First-principles data

Task: estimate the HSE result for Au1 I4 K5(100) in I4/mmm (9.8 Å slab).
Answer: calculated minimum direct band gap 3.384 eV

Q: What does PET-OMat-S (machine-learned potential) give for Au3 Mg1 Pd3 in P63/m?
A: The cell volume per atom is 16.7 Å³ per atom.

Q: What does GGA-PBEsol give for the Cr(V) defect in Mg3 O4 V1 in Cmmm (substituted fraction x = 1/4)?
A: The total spin magnetic moment of the cell is 1 Bohr magnetons and the maximum spin magnetic moment on a single atom is 3.115 Bohr magnetons.

Task: estimate the HSE result for Pt1 Sr2 Zn1 in Amm2.
Answer: near-Fermi-level density of states (DOS, window half-width ≈ 0.2 eV) 0.429 states/eV per atom and mean Fermi velocity ⟨vF⟩ 6.263 10⁵ m/s

Q: What does HSE give for Pt substituting for Rh in Rh2PdSb in I4/mmm (1 in 16)?
A: The substitution energy E_sub is -0.01 eV.

Q: What does r²SCAN give for Ge4 S4 Sn1 Te1(11-20) in R3m (7.8 Å slab) (remark: doubtful: it includes the strain energy of another functional's geometry)?
A: The surface energy γ is 0.06 J m⁻².

Task: estimate the HISS result for Hf2 N7 Ti3 Zr2 in R3m.
Answer: near-Fermi-level density of states (DOS, window half-width ≈ 0.4 eV) 0.292 states/eV per atom

Task: estimate the vdW-DF2 result for Ag1 In1 S2(100) in Pna21 (7.0 Å slab).
Answer: electron affinity (EA) 5.04 eV